We ran RPBE on substitutional Mg (Ni site) at the (011) twin boundary of NiSi in the MnP structure (1.51 solute atoms per nm²) (remark: not checked against measurements) and found that its segregation energy from the same sort of site in bulk NiSi (negative if bound) (most stable site) is -0.72 eV.